When the first intermediate in the aqueous cleavage of the Si-C bond of SiF3-CH=CH2 (a cluster model of a low-k film, as made or after a plasma) by HF2⁻ (3 further explicit waters, etchant at 1 mol/L, associative path; at this point: adduct) is calculated with B3LYP-D4/C-PCM, the interatomic distance r(Si-C) for the bond to the departing group is 1.864 Å.

When the transition state of the gas-phase protolysis Si(CH3)2(OCH3)2 + CH3OH → Si(CH3)(OCH3)3 + CH4 (singlet path) is calculated with ωB97X-D3(BJ), the breaking Si–C bond length is 2.19 Å, the MBO of the breaking Si–C bond is 0.72, the breaking H–O bond length is 1.11 Å, the MBO of the breaking H–O bond is 0.56, the interatomic distance R(Si-O) of the incipient bond is 1.86 Å and the MBO(Si···O) for the bond being formed is 0.63.

When the first intermediate in the aqueous cleavage of the Si-C bond of SiF3-CF3 (a cluster model of a low-k film, as made or after a plasma) by F⁻ (3 further explicit waters, etchant at 1 mol/L, associative path; at this point: adduct) is calculated with B3LYP-D4/C-PCM, the interatomic distance r(Si-C) for the bond to the departing group is 1.971 Å.

When the second transition state in the aqueous cleavage of the Si-C bond of SiF3-CH2Cl (a cluster model of a low-k film, as made or after a plasma) by water (3 further explicit waters, in pure water, associative path; at this point: H transfer) is calculated with B3LYP-D4/C-PCM, the interatomic distance r(Si-C) for the bond to the departing group is 1.891 Å and the abs(ν_imag) is 485 cm-1.